mBEEF gives Cs<sub>2</sub>O<sub>8</sub>IBr (space group No. 119) (remark: doubtful: it includes the strain energy of another functional's geometry) an alloy formation enthalpy from the I41/amd parent compounds CsO<sub>4</sub>Br and CsO<sub>4</sub>I of 1.018 meV/atom.